First-principles data

With DD-PBE0 on HSE06 geometries, we obtain for Re on Ga's site in InGaZnO4 (P2/m) (Ga and Zn ordered in rows, charge +3, spin 1/2, about Cs symmetry) a total net spin on gallium atoms of 0.01 electrons, a total net spin on indium atoms of 0.01 electrons, a total net spin on oxygen atoms of 0.30 electrons, a total net spin on rhenium atoms of 0.68 electrons and a total net spin on zinc atoms of 0.00 electrons. Calculations on a gallium–nitrogen divacancy in hexagonal gallium nitride (-1 charge state, S = 1/2, symmetry close to C1) with r2SCAN on HSE06 geometries yield a total net spin on gallium atoms of -0.02 electrons and a total net spin on nitrogen atoms of 1.02 electrons.